## (101) surface of α-cristobalite SiO2 with a single-silanol density of 4.9 nm⁻², S atom (in C2H7HfO2S; bonded to H and Hf; accepting an H bond from O) of the adsorbed product of the step O-Hf(OMe)3* + H2S → O-Hf(OMe)2(SH)* + MeOH (earlier: Hf(OMe)4 monomer binds at O-H and loses OMe as MeOH), surface coverage 0.61 nm⁻²
HSE06 ΔSCF on r2SCAN+rVV10 geometries results
remark: its lab check passed, but had no case like this; the product may have lower forms
core-level S 2p3/2 binding energy (from the vacuum level of the adsorbate-free surface, calibrated to one measured line): 168.04 eV